Calculated properties

- Al1 Ga1 Pt1 [#166]: DFT (r2SCAN) volume 17.2 Å³ per atom
- Al12 Co10 Li7 Sr1 [#38]: DFT (r2SCAN) volume 15.0 Å³ per atom
- C1 In8 La16 Rh15 [#44]: DFT (r2SCAN) volume 23.3 Å³ per atom
- ZrAsP [Pnma]: DFT (r2SCAN) volume 17.9 Å³ per atom